crystal  case  method  remark  result
bare TiN(100) surface  tricarbonyl(2,3-dimethylbutadiene)ruthenium adsorbed on a full inhibitor layer of acetylacetone (enol) (bound by Hacac → C5H7O2* + ½ H2; 3.4 per nm²), less one molecule per cell,, 1.78 nm² surface unit cell  r²SCAN+rVV10  not checked against measurements; its electronic state is in doubt  energy of molecular adsorption, with negative values meaning bound -0.47 eV
CO adsorbed on bare Ta(110)  coverage 0.81 per nm², intact  r²SCAN+rVV10  this method missed its lab check  adsorption energy (negative if bound) -3.37 eV